BiBrS, atomically thin sheet, isotropic in-plane strain of -1.5%
functional: HSEsol
remark: doubtful: the k-points may have missed a band edge, or a crossing of bands
electron affinity: 4.75 eV

rutile CrO2, [001] axis strained uniaxially by +1%
functional: SevenNet-0 (machine-learned potential)
energy relative to the unstrained cell: 0.573 meV/atom
uniaxial stress, positive in tension: 1.814 GPa

NaSbTe2 in R-3m, +3.6% axial strain along [0001] at fixed cross-section
functional: DFT-PBEsol
energy relative to the unstrained cell: 4.328 meV/atom
uniaxial stress, positive in tension: 1.363 GPa

Ge8S2Se5Te in Pm
functional: DFT (r2SCAN)
mean electron effective mass: 0.26 electron masses

Bi2Ge2SeTe4 in Cm, +2% (001) biaxial strain
functional: HSE06@PBE
calculated smallest direct gap: 0.504 eV

GePb2Si5 in Cm
functional: SCAN
remark: doubtful: it includes the strain energy of another functional's geometry
formation energy: 0.29 eV per atom

CdSeTeZn in R3m
functional: DFT (LDA)
remark: without LO-TO splitting
highest zone-center phonon frequency: 191 cm⁻¹

hcp Co in P6_3/mmc
functional: SevenNet-0 (machine-learned potential)
remark: without LO-TO splitting
highest zone-center phonon frequency: 265 cm⁻¹

CdSe in Fm-3m
functional: DFT-PBEsol
remark: without LO-TO splitting
highest zone-center phonon frequency: 100 cm⁻¹
experimental value: CdSe (wurtzite, P63mc): zone-centre TO phonon 172 cm⁻¹ (E1 (E perpendicular to c))

AlAsBN in R3m
functional: DFT-PBE
volume: 12.7 Å³ per atom

Mo3S6TaTe2 in P-6m2
functional: DFT (LDA)
remark: doubtful: it includes the strain energy of another functional's geometry
formation energy: -0.89 eV per atom

GaIn5P6 in P31m
functional: DFT (r2SCAN)
bulk modulus: 71 GPa